* Ta4Rh3 (P6/mmm): r2SCAN lattice parameter a 5.138 Å, unit-cell edge length c 4.947 Å
* InAl₇N₈ (#6), N-site Si (site 5 of 8), 1 out of 16: HSE06 calculated maximum gap around the Fermi energy 1.254 eV, calculated gap between the highest occupied and lowest unoccupied levels 0.000 eV
* Ti₃Co₅B₂ (#127), neutral Co-on-B antisite, 40-atom simulation cell, with respect to the elemental phases: MACE-MPA-0 (machine-learned potential) energy of formation 2.7 eV
* CuGe₂As₃ (#8), As-site S (next to 2 Cu and 2 Ge), 1 out of 15: vdW-DF3-opt1 (remark: doubtful: it includes the strain energy of another functional's geometry) substitution energy E_sub -0.4 eV
* In₂Ga₄AsSb₅ (#156): r2SCAN lattice parameter a 4.367 Å, unit-cell edge length c 21.71 Å
* Si4As3NO2 (P1): r2SCAN effective mass of electrons 0.51 m_e
* WO3 (P-421m), Au substituting for W, 12.5% Au: CAM-B3LYP (remark: doubtful: the moment doesn't fit the electron count, so bands are partly filled on this k-mesh) calculated maximum gap around the Fermi energy 2.368 eV, calculated gap between the highest occupied and lowest unoccupied levels 0.000 eV, net magnetic moment of the simulation cell (spin only) 0.500 Bohr magnetons, maximum site-projected spin moment 0.092 Bohr magnetons; vs expt.: undoped WO3 (phase not stated): band gap = 2.8 eV (orthorhombic)
* Hf₄VC₅, slab cut parallel to the (001) plane, ~11 Å slab cut parallel to the {100} planes of the cubic parent structure: PBEsol lattice parameter a 3.210 Å, mean NN distance 2.190 Å, thickness between the outermost atoms 8.998 Å
* Co₂PtNiAl₄ (#166), neutral Co-site vacancy, supercell of 32 atoms: r2SCAN+rVV10 (remark: doubtful) electronic DOS in a window of about ±0.4 eV centered on the Fermi energy 0.249 states/eV per atom, spin polarization around the Fermi energy 9.60 %, net magnetic moment of the simulation cell (spin only) 7.677 Bohr magnetons, maximum site-projected spin moment 1.316 Bohr magnetons
* MnCoZn2 (P4mm), neutral Co vacancy, 32-atom cell, from the pure elements: SevenNet-0 (machine-learned potential) energy of formation 0.8 eV
* Mo₂SiGe₃ (#8): MACE-MPA-0 (machine-learned potential) formation energy per atom -0.2 eV/atom
* GaAlPSb (#8): PBEsol calculated minimum direct energy gap 0.314 eV
* Cs₂OsCl₅Br (#107), Br-site S, 1 out of 4: r2SCAN-L (remark: doubtful: it includes the strain energy of another functional's geometry) substitution energy E_sub 0.9 eV
* CrTiSiN (#160): HSE06 calculated E_gap 0.0 eV
* Y4ZnSe3 (I4/mmm), neutral Y vacancy (next to 5 Se and 1 Zn), 32-atom cell: r2SCAN electronic DOS in a window of about ±0.4 eV centered on the Fermi energy 0.488 states/eV per atom
* TiSn2S2Se4 (C2/m): mBEEF (remark: doubtful: it includes the strain energy of another functional's geometry) formation energy per atom -0.6 eV/atom
* (112̄0)-oriented BaSn₂Te₃ surface (#164), t_film = 9.2 Å: HSE06 calculated minimum direct energy gap 1.784 eV
* Y4RhNi3 (Pmm2), Fe substituting for Ni (site 1 of 3), 1 in 12: r2SCAN electronic DOS in a window of about ±0.4 eV centered on the Fermi energy 0.694 states/eV per atom, spin polarization around the Fermi energy -5.84 %, net magnetic moment of the simulation cell (spin only) 2.275 Bohr magnetons, maximum site-projected spin moment 2.688 Bohr magnetons
* Ni₃Ge₂ (#51): BEEF-vdW electronic DOS in a window of about ±0.2 eV centered on the Fermi energy 0.519 states/eV per atom
* Mg₂PbMnO₆ (#146), Pb-site Bi, 1 out of 4: HSE06 calculated maximum gap around the Fermi energy 0.898 eV, calculated gap between the highest occupied and lowest unoccupied levels 0.683 eV, net magnetic moment of the simulation cell (spin only) 11 Bohr magnetons, maximum site-projected spin moment 2.799 Bohr magnetons
* Sr2ZnSb2 (Cmc21), (100) surface, 9.2 Å film: r2SCAN E_vac − E_VBM 3.8 eV
* Hf₂Zr₃Se₄Te₆ (#8), nanosheet, 2-layer-thick film: rVV10 calculated E_gap 0.0 eV
* TiV2C2 (Immm): r2SCAN average volume per atom 11 Å^3/atom
* Ti₂Pd₃ (#63): PET-OMat-S (machine-learned potential) formation energy per atom -0.6 eV/atom
* (010)-oriented BaTeSe surface (#44), t_film = 11.0 Å: r2SCAN mean NN distance 2.946 Å, height difference between the highest and lowest nuclei in the film 8.608 Å, minimum nearest-neighbour distance 2.598 Å
* HfZr2S2Te4 (Cm): HSE12s calculated E_gap 0.0 eV
* YCo2AlC (Cmcm), (100) surface, 5.7 Å film: HSE12s calculated E_gap 0.0 eV
* LaScNiP₂ (#186): PBEsol min. optical phonon freq. at Γ (imag. as negative) 81.13 cm-1
* (001)-oriented orthorhombic BiMnO₃ surface, t_film = 10.8 Å: HSE06 E_vac − E_VBM 5.7 eV
* NiSi2 (Fm-3m), Ag substituting for Si, 1 in 16: GAM electronic DOS in a window of about ±0.4 eV centered on the Fermi energy 0.233 states/eV per atom
* (010)-oriented Sc₂NiAs surface (#38), t_film = 9.1 Å: r2SCAN+rVV10 WF 4.0 eV
* (100)-oriented HfTi₂SiO₈ surface (#35), t_film = 9.6 Å: rMS-RPBEl E_vac − E_VBM 7.2 eV